amorphous In-Zn mixed oxide with a molar In-to-Zn ratio of 1:3, O atom (bonded to 2 In and 2 Zn; 3.14 Å from the defect) at an O vacancy holding one H (charge -1; as H on metal; the missing O was bonded to 1 In and 3 Zn; nearest metals In at 1.5 Å, Zn at 1.8 Å, Zn at 1.9 Å, Zn at 2.2 Å and In at 3.3 Å) by HSE06 on r2SCAN geometries (remark: such values missed their lab check; a learned potential made the glass; it may ionize in a larger cell; metals trap two of the electrons, and in HSE06 such forms are almost never as stable as charge +1) => nuclear quadrupole coupling constant C_Q of ¹⁷O 1.84 MHz
amorphous In-Zn mixed oxide with a molar In-to-Zn ratio of 2:1, O atom (bonded to 4 In at 2.07 to 2.24 Å), melt-quench model no. 4, without defects by DFT (r2SCAN) (remark: such values missed their lab check; a learned potential made the glass) => nuclear quadrupole coupling constant C_Q of ¹⁷O 1.99 MHz, asymmetry parameter η of the electric field gradient tensor 0.14
amorphous In-Ga mixed oxide with a molar In-to-Ga ratio of 2:1, O atom (bonded to 4 In; 3.65 Å from the defect) at an O vacancy (charge 0; the missing O was bonded to 2 In and 2 Ga; nearest metals Ga at 1.6 Å, In at 2.1 Å, Ga at 2.2 Å, In at 2.4 Å and Ga at 3.4 Å) by HSE06 on r2SCAN geometries (remark: such values missed their lab check; a learned potential made the glass; the structure isn't a minimum in HSE06; the sign means little, as η is near 1) => nuclear quadrupole coupling constant C_Q of ¹⁷O -2.52 MHz
amorphous In-Ga mixed oxide with a molar In-to-Ga ratio of 1:2, O atom (bonded to 2 In and 1 Ga; 3.61 Å from the defect) at interstitial H (charge -1; as a hydroxyl; nearest metals In at 2.5 Å, In at 2.5 Å, Ga at 2.5 Å, Ga at 2.6 Å and In at 2.6 Å) by DFT (r2SCAN) (remark: such values missed their lab check; a learned potential made the glass; metals trap two of the electrons, and in HSE06 such forms are almost never as stable as charge +1) => nuclear quadrupole coupling constant C_Q of ¹⁷O 5.35 MHz, asymmetry parameter η of the electric field gradient tensor 0.05
amorphous Ga-Zn mixed oxide with a molar Ga-to-Zn ratio of 1:5, O atom (bonded to 1 Ga and 3 Zn; 3.34 Å from the defect) at an O vacancy (charge 0; the missing O was bonded to 4 Zn; nearest metals Zn at 1.5 Å, Zn at 1.8 Å, Zn at 1.9 Å, Zn at 2.5 Å and Zn at 3.3 Å) by HSE06 on r2SCAN geometries (remark: such values missed their lab check; a learned potential made the glass) => nuclear quadrupole coupling constant C_Q of ¹⁷O -4.81 MHz
amorphous 3:1:1 indium-gallium-zinc oxide, O atom (bonded to 4 In; to 3 In without the defect; 3.95 Å from the defect) at interstitial H (charge -1; as a hydroxyl; nearest metals In at 2.4 Å, In at 2.7 Å, In at 2.7 Å, In at 3.0 Å and Ga at 3.2 Å) by LAK on r2SCAN geometries (remark: such values missed their lab check; a learned potential made the glass; the structure isn't a minimum in HSE06; it may ionize in a larger cell; metals trap two of the electrons, and in HSE06 such forms are almost never as stable as charge +1; the sign means little, as η is near 1) => nuclear quadrupole coupling constant C_Q of ¹⁷O 2.79 MHz
amorphous In-Ga-Zn oxide (In:Ga:Zn = 3:2:1), O atom (bonded to 3 In and 1 Ga; 2.83 Å from the defect) at interstitial H (charge -1; as a hydroxyl; nearest metals In at 2.6 Å, Zn at 2.6 Å, In at 2.7 Å, Ga at 2.8 Å and Ga at 3.0 Å) by HSE06 on r2SCAN geometries (remark: such values missed their lab check; a learned potential made the glass; it may ionize in a larger cell; metals trap two of the electrons, and in HSE06 such forms are almost never as stable as charge +1; the sign means little, as η is near 1) => nuclear quadrupole coupling constant C_Q of ¹⁷O -3.71 MHz
amorphous In-Zn mixed oxide with a molar In-to-Zn ratio of 1:2, O atom (bonded to 1 In and 3 Zn; 3.47 Å from the defect) (the lower in coupling of 2 such) at an O vacancy with one H 4.2 Å away (charge -1; as H on metal; the missing O was bonded to 2 In and 2 Zn; the metals nearest to the vacant site are In at 1.6 Å, Zn at 2.0 Å, Zn at 2.5 Å, In at 3.1 Å and Zn at 3.3 Å) by HSE06 on r2SCAN geometries (remark: such values missed their lab check; a learned potential made the glass; it may ionize in a larger cell; metals trap two of the electrons, and in HSE06 such forms are almost never as stable as charge +1) => nuclear quadrupole coupling constant C_Q of ¹⁷O -2.97 MHz
amorphous 5:1:3 indium-gallium-zinc oxide, O atom (bonded to 3 In and 1 Zn at 2.04 to 2.26 Å), melt-quench model no. 5, without defects by HSE06 on r2SCAN geometries (remark: such values missed their lab check; a learned potential made the glass) => nuclear quadrupole coupling constant C_Q of ¹⁷O 1.73 MHz
amorphous In-Zn mixed oxide with a molar In-to-Zn ratio of 1:5, O atom (bonded to 4 Zn; 3.19 Å from the defect) at an O vacancy with one H 2.2 Å away (charge -1; as H on metal; the missing O was bonded to 4 Zn; the metals nearest to the vacant site are Zn at 1.6 Å, Zn at 1.6 Å, Zn at 1.9 Å, Zn at 2.3 Å and Zn at 3.4 Å) by LAK on r2SCAN geometries (remark: such values missed their lab check; a learned potential made the glass; it may ionize in a larger cell; metals trap two of the electrons, and in HSE06 such forms are almost never as stable as charge +1) => nuclear quadrupole coupling constant C_Q of ¹⁷O 1.53 MHz
amorphous In-Ga mixed oxide with a molar In-to-Ga ratio of 1:5, O atom (bonded to 1 In and 2 Ga; 3.99 Å from the defect) at an O vacancy holding two H (charge +2; as one H on metal and a hydroxyl; the missing O was bonded to 1 In and 2 Ga; nearest metals Ga at 1.8 Å, Ga at 1.9 Å, In at 2.5 Å, Ga at 3.2 Å and Ga at 3.6 Å) by LAK on r2SCAN geometries (remark: such values missed their lab check; a learned potential made the glass) => nuclear quadrupole coupling constant C_Q of ¹⁷O 4.81 MHz
amorphous 10:1:1 indium-gallium-zinc oxide, O atom (bonded to 4 In; 2.82 Å from the defect) at an O vacancy (charge +2; the missing O was bonded to 4 In; nearest metals In at 2.3 Å, In at 2.5 Å, In at 2.5 Å, In at 3.1 Å and In at 3.6 Å) by LAK on r2SCAN geometries (remark: such values missed their lab check; a learned potential made the glass) => nuclear quadrupole coupling constant C_Q of ¹⁷O 3.03 MHz
amorphous Ga-Zn oxide (Ga:Zn = 5:1), O atom (bonded to 2 Ga and 1 Zn; 3.17 Å from the defect) at interstitial H (charge -1; as H on metal; nearest metals Ga at 1.6 Å, Zn at 2.2 Å, Zn at 2.8 Å, Ga at 2.9 Å and Ga at 3.0 Å) by HSE06 on r2SCAN geometries (remark: such values missed their lab check; a learned potential made the glass; usually not the lowest form at this charge) => nuclear quadrupole coupling constant C_Q of ¹⁷O 4.92 MHz
amorphous Ga-Zn oxide (Ga:Zn = 2:1), O atom (bonded to 2 Ga and 1 Zn; 3.18 Å from the defect) at interstitial H (charge -1; as H on metal; nearest metals Ga at 1.5 Å, Ga at 2.6 Å, Ga at 2.8 Å, Ga at 3.1 Å and Zn at 3.1 Å) by DFT (r2SCAN) (remark: such values missed their lab check; a learned potential made the glass; usually not the lowest form at this charge; includes a lasting rearrangement of the glass) => nuclear quadrupole coupling constant C_Q of ¹⁷O 4.45 MHz, asymmetry parameter η of the electric field gradient tensor 0.40
amorphous In-Ga oxide (In:Ga = 1:1), O atom (bonded to 1 In and 3 Ga at 1.94 to 2.25 Å), defect-free, quenched sample 8 by DFT (r2SCAN) (remark: such values missed their lab check; a learned potential made the glass) => nuclear quadrupole coupling constant C_Q of ¹⁷O 4.32 MHz, asymmetry parameter η of the electric field gradient tensor 0.56
amorphous Ga2O3, O atom (bonded to 3 Ga at 1.86 to 1.87 Å), melt-quench model no. 5, without defects by HSE06 on r2SCAN geometries (remark: such values missed their lab check; a learned potential made the glass) => nuclear quadrupole coupling constant C_Q of ¹⁷O 5.85 MHz
amorphous Ga-Zn mixed oxide with a molar Ga-to-Zn ratio of 1:1, O atom (bonded to 2 Ga and 1 Zn; 3.10 Å from the defect) at an O vacancy (charge +2; the missing O was bonded to 2 Ga and 1 Zn; nearest metals Ga at 2.7 Å, Ga at 3.2 Å, Ga at 3.3 Å, Zn at 3.4 Å and Ga at 3.5 Å) by HSE06 on r2SCAN geometries (remark: such values missed their lab check; a learned potential made the glass; includes a lasting rearrangement of the glass) => nuclear quadrupole coupling constant C_Q of ¹⁷O 5.76 MHz
amorphous 2:3:1 indium-gallium-zinc oxide, O atom (bonded to 1 In, 1 Ga and 1 Zn at 1.81 to 2.07 Å), melt-quench model no. 8, without defects by HSE06 on r2SCAN geometries (remark: such values missed their lab check; a learned potential made the glass) => nuclear quadrupole coupling constant C_Q of ¹⁷O 4.57 MHz
amorphous Ga-Zn mixed oxide with a molar Ga-to-Zn ratio of 1:2, O atom (bonded to 1 Ga and 2 Zn; 3.90 Å from the defect) at an O vacancy (charge +2; the missing O was bonded to 2 Ga and 1 Zn; nearest metals Zn at 2.8 Å, Ga at 2.9 Å, Ga at 3.0 Å, Zn at 3.0 Å and Ga at 3.3 Å) by DFT (r2SCAN) (remark: such values missed their lab check; a learned potential made the glass; includes a lasting rearrangement of the glass; the sign means little, as η is near 1) => nuclear quadrupole coupling constant C_Q of ¹⁷O 4.80 MHz, asymmetry parameter η of the electric field gradient tensor 0.94
amorphous In-Ga-Zn oxide (In:Ga:Zn = 2:1:3), O atom (bonded to 1 In and 3 Zn; 3.38 Å from the defect) at an O vacancy holding one H (charge -1; as H on metal; the missing O was bonded to 1 In, 1 Ga and 1 Zn; nearest metals Zn at 1.7 Å, Ga at 1.7 Å, In at 2.3 Å, In at 2.8 Å and Zn at 3.2 Å) by DFT (r2SCAN) (remark: such values missed their lab check; a learned potential made the glass; it may ionize in a larger cell; metals trap two of the electrons, and in HSE06 such forms are almost never as stable as charge +1) => nuclear quadrupole coupling constant C_Q of ¹⁷O -1.64 MHz, asymmetry parameter η of the electric field gradient tensor 0.56
amorphous In-Zn mixed oxide with a molar In-to-Zn ratio of 5:1, O atom (bonded to 2 In and 1 Zn; 3.46 Å from the defect) at an O vacancy (charge +2; the missing O was bonded to 4 In; nearest metals In at 2.3 Å, In at 2.7 Å, In at 2.7 Å, In at 2.8 Å and In at 3.4 Å) by LAK on r2SCAN geometries (remark: such values missed their lab check; a learned potential made the glass) => nuclear quadrupole coupling constant C_Q of ¹⁷O 4.19 MHz
amorphous InGaZnO4, O atom (bonded to 2 In and 2 Zn; to 3 In without the defect; 2.61 Å from the defect) at an O vacancy with one H 2.3 Å away (charge -1; as H on metal; the missing O was bonded to 3 In and 1 Ga; the metals nearest to the vacant site are In at 1.9 Å, In at 1.9 Å, Ga at 2.1 Å, In at 2.6 Å and Ga at 3.6 Å) by LAK on r2SCAN geometries (remark: such values missed their lab check; a learned potential made the glass; it may ionize in a larger cell; metals trap two of the electrons, and in HSE06 such forms are almost never as stable as charge +1) => nuclear quadrupole coupling constant C_Q of ¹⁷O 4.88 MHz
amorphous In-Ga-Zn oxide (In:Ga:Zn = 1:3:6), O atom (bonded to 1 In, 1 Ga and 1 Zn; 2.93 Å from the defect) at an O vacancy (charge 0; the missing O was bonded to 2 Ga and 1 Zn; nearest metals Ga at 1.5 Å, Ga at 1.6 Å, Zn at 2.4 Å, Ga at 3.3 Å and Zn at 3.5 Å) by DFT (r2SCAN) (remark: such values missed their lab check; a learned potential made the glass) => nuclear quadrupole coupling constant C_Q of ¹⁷O 4.76 MHz, asymmetry parameter η of the electric field gradient tensor 0.31
amorphous In-Ga mixed oxide with a molar In-to-Ga ratio of 3:1, O atom (bonded to 2 In and 1 Ga; to 3 In and 1 Ga without the defect; 3.71 Å from the defect) at an O vacancy with one H 3.2 Å away (charge -1; as H on metal; the missing O was bonded to 4 In; the metals nearest to the vacant site are In at 1.8 Å, In at 1.8 Å, In at 2.4 Å, In at 3.8 Å and In at 3.8 Å) by LAK on r2SCAN geometries (remark: such values missed their lab check; a learned potential made the glass; metals trap two of the electrons, and in HSE06 such forms are almost never as stable as charge +1) => nuclear quadrupole coupling constant C_Q of ¹⁷O -4.12 MHz